First-principles data

| Formula | System | Functional | Remark | Result |
|---|---|---|---|---|
| solid Re(C10H8N)(CO)3 (C10H8N has SMILES C1=C[N-]C(=C2C=CC=C2)C=C1) | molecular crystal, space group P21/c, 4 formula units per primitive cell | PBE0-D4//rev-vdW-DF2 | the same calculation in rev-vdW-DF2 missed its lab check on differences between like compounds | static sublimation energy (no vibrations) 117.8 kJ/mol; sublimation enthalpy at 298 K 112.0 kJ/mol; D4 dispersion part of the static sublimation energy 114.2 kJ/mol |
| solid Mo(iPr-amd)(C5Me5)(C3H9NSi) (C3H9NSi has SMILES C[Si](C)(C)[N-2]) | molecular crystal, space group P21/c, 8 formula units per primitive cell | r²SCAN+rVV10//rev-vdW-DF2 | the same calculation in rev-vdW-DF2 missed its lab check on differences between like compounds | static sublimation energy (no vibrations) 142.2 kJ/mol; sublimation enthalpy at 298 K (estimated as the static energy minus 2RT) 137.3 kJ/mol |
| solid Ba(thd)2(thf)4 | molecular crystal, space group C2/c, 2 formula units per primitive cell | rev-vdW-DF2 | this method missed its lab check on differences between like compounds; this functional's sublimation energies depend on the pseudopotentials | static sublimation energy (no vibrations) 196.1 kJ/mol; sublimation enthalpy at 298 K (estimated as the static energy minus 2RT) 191.2 kJ/mol; energy to separate the crystal into unrelaxed molecules 216.7 kJ/mol; energy change of a free molecule on relaxing from its shape in the crystal -20.5 kJ/mol |
| solid In2(C10H22N2O2)(iPr)4 (C10H22N2O2 has SMILES CC(C)(C)N([O-])CCN([O-])C(C)(C)C) | molecular crystal, space group P21/c, 4 formula units per primitive cell, hypothetical packing copied from the Ga analogue | r²SCAN-D4//rev-vdW-DF2 | the same calculation in rev-vdW-DF2 missed its lab check on differences between like compounds; the real compound may be bridged, and far less volatile | static sublimation energy (no vibrations) 125.1 kJ/mol; sublimation enthalpy at 298 K (estimated as the static energy minus 2RT) 120.1 kJ/mol; D4 dispersion part of the static sublimation energy 91.0 kJ/mol |
| solid Lu(hmds)(C10H9)2 (C10H9 has SMILES Cc1cc2cccc[c-]2c1) | molecular crystal, space group P21/c, 4 formula units per primitive cell, hypothetical packing copied from the Gd analogue | r²SCAN-D4//rev-vdW-DF2 | the same calculation in rev-vdW-DF2 missed its lab check on differences between like compounds | static sublimation energy (no vibrations) 131.0 kJ/mol; sublimation enthalpy at 298 K (estimated as the static energy minus 2RT) 126.1 kJ/mol; D4 dispersion part of the static sublimation energy 96.8 kJ/mol |
| solid MnSn(C12H26N2)(C5H5)(CO)2 (C12H26N2 has SMILES CC([N-]C(C)(C)C)C(C)[N-]C(C)(C)C) | molecular crystal, space group P21/c, 4 formula units per primitive cell, an ordered model of a disordered crystal | r²SCAN+rVV10//rev-vdW-DF2 | the same calculation in rev-vdW-DF2 missed its lab check on differences between like compounds | static sublimation energy (no vibrations) 150.3 kJ/mol; sublimation enthalpy at 298 K (estimated as the static energy minus 2RT) 145.3 kJ/mol |